crystal & symmetry & system & method & remark & result \\
\hline
reaction Ni(CH2CHCH2)(Cp)* → Ni(Cp)* + CH2CHCH2* on Al/Ni-terminated NiAl(110) precovered with 22.4 Ni per nm² & - & 0.94 nm² surface supercell & optB88-vdW//rev-vdW-DF2 & the same calculation in rev-vdW-DF2 missed its lab check on clean surfaces' barriers; the surface itself rearranges; the program warned about an electronic state; an adsorbate's ring lies on the surface, and has nearly left its metal; an adsorbed state may be short-lived; the layer rearranges into a higher form than its reference, and a lower one may exist; only an estimate, as no saddle converged & intrinsic activation energy of the surface step, from the adsorbed reactant 0.27 eV \\
amorphous ternary oxide containing indium and gallium in a mole ratio of 1 to 5 & - & O atom (bonded to 1 In and 2 Ga; 2.72 Å from the defect) at interstitial H (charge -1; as H on metal; nearest metals Ga at 1.6 Å, In at 2.3 Å, Ga at 3.0 Å, In at 3.1 Å and Ga at 3.2 Å) & r2SCAN & such values missed their lab check; a learned potential made the glass; usually not the lowest form at this charge & NQCC C_Q for ¹⁷O 5.74 MHz; asymmetry ηQ of the quadrupole coupling tensor 0.34 \\
wurtzite InN & P63mc & interstitial Li & r2SCAN with HSE06 band edges & a lower state may be missing; this method missed its lab check & highest stable charge q 1 e; lowest thermodynamically stable charge state 0.00 e \\
SiHBr2* dissociation to SiHBr* + Br* at the (110) surface of tungsten & - & - & harmonic transition-state theory on rev-vdW-DF2 & this method missed its lab check on barriers & log10(kf/s⁻¹) at 200 °C 12.3; log10(kf/s⁻¹) at 300 °C 12.3; log10(kf/s⁻¹) at 400 °C 12.3; log10 of the reverse rate coefficient in s⁻¹ per surface site at 300 °C, for unit coverages of the reacting species 2.4 \\
AlH(CH3)* → Al(CH3)* + H* on the Al-terminated Ni2Al3(10-11) surface & - & - & harmonic transition-state theory on r2SCAN+rVV10//rev-vdW-DF2 & the same calculation in rev-vdW-DF2 missed its lab check on barriers & log10(kf/s⁻¹) at 200 °C 10.4; log10(kf/s⁻¹) at 300 °C 10.9; log10(kf/s⁻¹) at 400 °C 11.2; log10 of the reverse rate coefficient in s⁻¹ per surface site at 300 °C, for unit coverages of the reacting species 9.4 \\
cubic BN (F-43m) with S on 1.56% of the N sites (1.3×10²¹ cm⁻³) & - & periodic array of neutral dopants, at the undoped r2SCAN lattice, no spin-orbit coupling & HSE06 on r2SCAN geometries & not checked against measurements & cell volume times rms matrix element of the dopant potential between conduction states separated by 1.74 Å⁻¹ and lying 0.00 eV from the band edge 14 eV Å³ \\
cubic CdTe & - & native Te interstitial, charge 0, atom: Cd with 5 Te at 2.80 to 3.56 Å, 2.9 Å from the defect & r2SCAN ΔSCF & such values missed their lab check, which had only other elements & change in cadmium 3d binding energy from its perfect-crystal value -0.09 eV; initial-state contribution to the Cd 3d core-level shift relative to the perfect crystal -0.07 eV; final-state contribution to the Cd 3d core-level shift relative to the perfect crystal -0.02 eV \\
α-cristobalite SiO2(101) with 4.9 single silanols per nm² & - & band of the Hf-Cl stretch of Cl bonded to Hf (the higher in wavenumber of 2 such; one mode per cell) at the reacting site after the step Ge-O-H* + HfCl4 → Ge-O-HfCl3* + HCl (earlier: GeCl4 binds at O-H and loses Cl as HCl, then H2O replaces the grafted group's Cl with OH, releasing HCl (three times)), 1.6 nm² cell & PBEsol & the product may have lower forms & mean bond length ⟨r⟩ of the stretching bonds 2.300 angstrom \\
ZrC & Fm-3m & under [110] uniaxial tensile stress & r2SCAN & past the first instability in r2SCAN & transverse strain perpendicular to the loading direction and to [001] at 30% tensile strain -3.0 %; transverse strain perpendicular to the loading direction and to [001] at 32.5% tensile strain -3.3 %; transverse strain perpendicular to the loading direction and to [001] at 35% tensile strain -3.8 %; transverse strain perpendicular to the loading direction and to [001] at 37.5% tensile strain -4.7 % \\
hydrogenated amorphous silicon carbide (a-SiC:H, 42 at.% H, Si40C44H60 cell) & - & reaction Si-H + H2S → Si-SH + H2 of one molecule with one Si-H bond, cleavage of one 1.49 Å bond chosen for a low-lying transition state, between an attacked Si bonded to 1 H and 3 C and a leaving H bonded to 1 Si & r2SCAN on r2SCAN+rVV10 geometries & the same calculation in r2SCAN+rVV10 missed its lab check on reaction energies; the glass is a bond-switching model & net reaction energy (zero at infinitely separated molecule and glass, byproduct evolved as free gas, exothermic negative) -0.14 eV \\
2H-MoS2 & P63/mmc & N on S's site, net spin 1 μB at charge 0 and 0 μB at charge -1 & DD-r2SCAN & - & configuration-coordinate difference ΔQ between the q = 0 and q = -1 equilibrium geometries 0.45 amu^½ Å; largest single-atom relaxation between charge states 0 and -1 0.03 angstrom \\
the aqueous cleavage of the Si-Si bond of SiH(OH)2-SiH3 (a cluster model of silicon) by water (helped by NH3) & - & 3 further explicit waters, etchant at 1 mol/L, associative path & ωB97M-V/SMD//B3LYP-D4 & this method missed its lab check & Gibbs free energy of the reactant complex relative to the separated reactants at 25 °C 15.9 kJ/mol; Gibbs free energy at 25 °C of adduct intermediate Int1 referenced to the infinitely separated reactants 54.1 kJ/mol; Gibbs free energy change from the separated reactants to the second intermediate, an adduct, at 25 °C 44.2 kJ/mol; relative Gibbs energy of transition state 3 (separated reactants = 0), Si–Si bond cleavage, 25 °C 48.3 kJ/mol; G(Int3) − G(separated reactants) at 25 °C (Int3: bond cleaved, new group on the centre) 13.5 kJ/mol; fourth transition-state free energy with respect to infinitely separated reactants (hydrogen transfer, 25 °C) 18.6 kJ/mol \\
thermal ALD cycle [RhCl(CO)2]2/purge/(CH3)2NNH2/purge for Rh growth on Rh(111) & - & doses: 10 Pa for 2 s then 100 Pa for 10 s, with 5 s purges & a mean-field microkinetic model on RPBE//rev-vdW-DF2 (worse than guessing on published processes) & this model missed its lab check; the model has no sink for the precursor's carbon, so any that stays limits growth; no growth of Rh; that may be false, as this functional puts deposition too far uphill & net growth per cycle of rhodium at a deposition temperature of 100 °C 0.00 atoms/nm² \\
clean silicon (100) surface with p(2×2) dimer buckling & - & band of the C-H stretch of CH bonded to two C and Hf (5 modes per cell) at the reacting site after the step HfCp(NMe2)3 → Hf(C5H5)(NMe2)2* + NMe2*, 1.2 nm² supercell & rev-vdW-DF2 & not checked against measurements; the product may have lower forms & integrated IR absorption intensity per cell, polarised along the surface normal 4.4 km/mol \\
Cu(hfac)(cod) adsorbed on Al-terminated θ-CuAl2(001) precovered with 1.6 hfac per nm² & - & 1.83 nm² cell, cod: 1,5-cyclooctadiene, hfac: hexafluoroacetylacetonate & rev-vdW-DF2 & this method missed its lab check on clean surfaces; the surface itself rearranges; the layer rearranges into a higher form than its reference, and a lower one may exist; an adsorbed state may be short-lived; it may split as it lands & Ead (negative = bound) -2.53 eV \\
gaseous GaMe2(OSiH3) & - & name: dimethyl(siloxo)gallium & binary-encounter-Bethe (BEB) theory on G0W0 levels//ωB97X-D3(BJ) & not checked against measurements & incident electron energy at maximum ionization cross section 74 eV \\
a free-standing (100) film of 6 cation layers cut from non-polar orthorhombic (Pbcn) HfO2 & - & indexed on a 4.9 × 5.7 × 5.2 Å cell, at -3% biaxial strain, bare & r2SCAN+rVV10 & not checked against measurements; it may have no barrier to the lower form; only metastable & mean M–(μ_2-O) bond distance on the face with the higher vacuum energy level 2.04 angstrom; mean Bader charge on O atoms coordinated to 2 cations on the higher-vacuum-level face -1.29 e; mean M–(μ_3-O) bond distance on the face with the higher vacuum energy level 2.08 angstrom; mean Bader charge on O atoms coordinated to 3 cations on the higher-vacuum-level face -1.31 e \\
the gas-phase dissociative ionization e⁻ + Cr(CO)4(NH3) → Cr(CO)3(NH3)⁺ + CO + 2 e⁻ & - & - & B2GP-PLYP-D3(BJ)//ωB97X-D3(BJ) & not checked against measurements; a ground state's spin is unsure & thermochemical threshold at 0 K 8.90 eV \\
the gas-phase silylation WOF4 + Si2Cl6 → WO(SiCl3)F3 + SiCl3F & - & - & CCSD(T)//ωB97X-D3(BJ) & not checked against measurements & H(products) − H(reactants) at 298 K -16.6 kJ/mol \\
gas-phase oxidative addition of HF to Ru(C6H6) to form RuH(C6H6)F & - & - & PBE0-D3(BJ) on a saddle from the learned potential OrbMol-v2 & not checked against measurements; DFT didn't confirm this saddle & singlet TS electronic energy with respect to the isolated reactants 44.8 kJ/mol \\
alpha-Al2O3 & R-3c & interstitial Al, net spin 1 μB at charge +2 and 0 μB at charge +1 & HSE06 & one charge is never the lowest (negative U); from an extrapolated curve; such barriers missed their lab check, and real ones can be far lower & height of the crossing point above the initial-state minimum in the configuration coordinate diagram, electron capture at q = +2 0.01 eV \\
CCHCHCHCC* → CCHCHCHC* + C* on the Si-terminated (210) facet of TiSi in the b < c < a axis setting & - & - & harmonic transition-state theory on rev-vdW-DF2 & this method missed its lab check on barriers & log10(kf/s⁻¹) at 200 °C 0.5; log10(kf/s⁻¹) at 300 °C 2.7; log10(kf/s⁻¹) at 400 °C 4.3 \\
an O vacancy near the interface of amorphous SiO2 on rutile SnO2(101) & - & 1.9 Å into the rutile SnO2 from interface 1, total charge 0, reaction: the O vacancy + H2 → 2 H on its cations & r2SCAN+rVV10 + transition-state theory with a kT/h prefactor & one path at one site in one model; the H2 is bound to the site; not checked against measurements & zero-point-corrected log10 of the reverse reaction rate in s⁻¹ at 125 °C -5.8; zero-point-corrected log10 of the reverse reaction rate in s⁻¹ at 400 °C 2.1 \\
reaction Ru(EtCp)2* → Ru(cyclo[C(CH2CH2)CHCHCHCH])(EtCp)* + H* on Al/Ru-terminated RuAl(110) & - & - & harmonic transition-state theory on RPBE//rev-vdW-DF2 & an adsorbate's ring lies on the surface, and has nearly left its metal & log10 of the reverse rate coefficient in s⁻¹ per surface site at 300 °C, for unit coverages of the reacting species 1.3 \\